Simulation summary

transition-state theory on r²SCAN+rVV10 predicts that the reaction InCp → In* + C5H5* (InCp = (cyclopentadienyl)indium) on amorphous Al2O3 surface with an OH density of 7.2 nm⁻² (A = 1.11 nm², P = 10 Pa) (remark: this method missed its lab check on sticking probabilities; a higher saddle may lie on the way; one patch of a glass that a learned potential made; other bonds change too; the adsorbed molecule has a nearly broken bond; the product can fall back, so it assumes a further step that takes 1 s; the slab has a lower form; with estimated vibrations) has a log10 of the site-normalized net reaction rate in s⁻¹ at 150 °C, with competing channels neglected of -11.0, a log10 of the site-normalized net reaction rate in s⁻¹ at 250 °C, with competing channels neglected of -11.3, a log10 of the site-normalized net reaction rate in s⁻¹ at 350 °C, with competing channels neglected of -11.6 and a log10 of the site-normalized net reaction rate in s⁻¹ at 450 °C, with competing channels neglected of -11.7.